First-principles data

When PdAuZn (space group Cm) (-2.25% biaxial strain in the (001) plane, other dimensions held) is calculated with PET-OMat-S (machine-learned potential), the energy relative to the unstrained cell is 16.31 meV/atom and the mean in-plane stress, positive in tension is -7.842 GPa.

We ran SCAN+rVV10 on Cs2SiS3 (space group C2/m) (-0.75% uniaxial strain along [010]) and found that its energy relative to the unstrained cell is 0.259 meV/atom and its uniaxial stress, positive in tension is -0.290 GPa.

When rock-salt CdSe (-1% biaxial strain in the (001) plane) is calculated with PET-MAD-S 1.6 (machine-learned potential), the energy relative to the unstrained cell is 1.830 meV/atom and the mean in-plane stress, positive in tension is -1.307 GPa.

When CsRbSn2O3 (space group R-3m) (-2.4% biaxial strain in the (10-10) plane) is calculated with PET-OMAD-S (machine-learned potential), the energy relative to the unstrained cell is 5.216 meV/atom and the mean in-plane stress, positive in tension is -1.474 GPa.

When CdHg5S2Se4 (space group P1) (-0.5% biaxial strain in the (001) plane) is calculated with r2SCAN, the energy relative to the unstrained cell is 0.320 meV/atom and the mean in-plane stress, positive in tension is -0.367 GPa.

When BaSbO3 (space group R-3) (-2.25% biaxial strain in the (11-20) plane, other dimensions held) is calculated with r2SCAN, the energy relative to the unstrained cell is 15.32 meV/atom and the mean in-plane stress, positive in tension is -7.603 GPa.

We ran WC on MgSiO3 post-perovskite (space group Cmcm) (+1% uniaxial strain along [010]) and found that its energy relative to the unstrained cell is 0.983 meV/atom and its uniaxial stress, positive in tension is 3.734 GPa.

When AgBC4N4 (space group P-43m) (+1.5% uniaxial strain along [111]) is calculated with PET-MAD-S 1.6+D3(BJ) (machine-learned potential), the energy relative to the unstrained cell is 0.182 meV/atom and the uniaxial stress, positive in tension is 0.297 GPa.

When 2H-WS2 (space group P63/mmc) (+2% uniaxial strain along [11-20]) is calculated with GFN1-xTB (tight binding) (remark: doubtful: it relaxed to a cell whose proportions differ from the given one's by over 8%), the energy relative to the unstrained cell is 3.907 meV/atom and the uniaxial stress, positive in tension is 3.594 GPa.

We ran LDA on Ba3Sb2O8 (space group R-3m) (+2.4% biaxial strain in the (0001) plane, other dimensions held) and found that its energy relative to the unstrained cell is 7.873 meV/atom and its mean in-plane stress, positive in tension is 3.298 GPa.

We ran PET-OMat-S (machine-learned potential) on In2TeS (space group Pmn21) (+2% uniaxial strain along [001]) and found that its energy relative to the unstrained cell is 2.062 meV/atom and its uniaxial stress, positive in tension is 1.104 GPa.

When Y2ScInN4 (space group P4/mmm) (+1.5% biaxial strain in the (001) plane) is calculated with r²SCAN+D3(BJ), the energy relative to the unstrained cell is 6.785 meV/atom and the mean in-plane stress, positive in tension is 5.241 GPa.